According to vdW-DF-cx, Rb4Ge2Sb2OS7Br2 (P1) has a total magnetic moment per atom of 0.00 μB per atom. At the HSE06 hybrid DFT level, Y6MgC3S4 (R-3m, #166) shows a total magnetic moment per atom of 0.00 μB per atom. According to r2SCAN+rVV10, CaHf3S6 (C2/m, #12) has a total magnetic moment per atom of 0.00 μB per atom. According to r2SCAN meta-GGA, Li3Y2AlN4 (P-3m1, #164) has a total magnetic moment per atom of 0.00 μB per atom.